| formula | space group | system | theory | remark | result |
|---|---|---|---|---|---|
| manganese monoboride | Cmcm | (100) surface plane, 7.3 Å film | r²SCAN | - | electronic density of states near the Fermi level (within about 0.2 eV) 0.476 states/eV per atom; spin polarization near the Fermi level -29.07 %; largest single-site spin moment (m_max) 3.479 Bohr magnetons |
| intermetallic Pd2Ag7 | P-31m | (0001) surface plane, 13.9 Å film | GGA-PBEsol | doubtful | electronic density of states near the Fermi level (within about 0.2 eV) 0.289 states/eV per atom |